1. Ba₂BrF₇Zn₂ [P2₁/m, #11]: HSE06, on the structure from r2SCAN high-frequency dielectric constant (HSE06) 2.59
2. intermetallic Ag₆Sn [R3̄m, #166]: r2SCAN meta-GGA heat of formation 0.04 eV atom⁻¹
3. La₄AlS₃ (lanthanum aluminum sulfide) [Pm3̄m, #221], (3 1 0) slab: DFT (PBEsol) specific surface energy 0.91 J/m^2
4. Tm3O4F [R-3m], (0001) surface: DFT (PBEsol) (remark: 4f levels left out) ionization potential 6.48 eV
5. Zr₃O₂ (zirconium oxide) [Amm2, #38], (0 3 1) slab: DFT (PBEsol) specific surface energy 1.73 J/m^2
6. Ga3AlN4 [I-42m]: G₀W₀@r2SCAN (with r2SCAN's spin-orbit coupling added) calculated direct QP gap (G₀W₀+SOC) 4.01 eV, calculated energy of the minimum direct gap above Eg in G₀W₀ with SO coupling 0.00 eV
7. NaRhS₂ (sodium rhodium sulfide) [R3̄m, #166], (0001) slab: r2SCAN meta-GGA specific surface energy 0.67 J/m^2
8. C11b Si₂W: Meep, on r2SCAN wire-grid PER at 365 nm 51.2 dB, pass-axis transmittance of the wire grid at 365 nm 53 %